| formula | space group | case | functional | remark | result | expt. |
|---|---|---|---|---|---|---|
| Co1 Fe2 Ga2 Rh3 | No. 69 | - | MACE-MPA-0 (machine-learned potential) | - | formation enthalpy -0.34 eV per atom | - |
| Br6 Cd1 Cs1 Sc1 | No. 149 | - | DFT (r2SCAN) | doubtful | directionally averaged hole effective mass (harmonic mean) 3.794 m_e | - |
| Ge1 Si2 Sn1 | No. 25 | - | SCAN | doubtful: it includes the strain energy of another functional's geometry | formation enthalpy 0.12 eV per atom | - |
| Ca2 Co1 Ni2 | No. 12 | - | PBEsol+SOC | not the ground state | density of states N(E) averaged over approximately EF ± 0.4 eV 1.065 states/eV per atom; maximum spin magnetic moment on a single atom 0.984 μB; largest magnitude of the atomic orbital moment μL 0.070 μB | - |
| Ag2 Ga2 S1 Te3 | No. 5 | - | DFT-PBEsol | - | speed of sound (longitudinal, polycrystalline) 3.631 km/s; transverse sound velocity vt of the polycrystalline aggregate 1.776 km/s; Debye temperature (elastic) 197.2 K | - |
| niobium pentoxide | No. 12 | under uniaxial strain of +1% in the [001] direction | DFT (r2SCAN) | - | lowest zone-center optical phonon frequency (negative if imaginary) 86.83 cm-1; average high-frequency dielectric constant 3.955; mean long-wavelength refractive index 1.989 | unstrained Nb2O5 (B, C2/c): refractive index = 2.64 (at 632.8 nm) |
| SrMgAu2Sn | I-4m2 | - | HISS | - | lowest zone-center optical phonon frequency (negative if imaginary) 55.11 cm-1 | - |
| Cs1 H6 Ir1 K1 Rb1 | No. 216 | - | DFT (LDA) | - | formation enthalpy -0.49 eV per atom | - |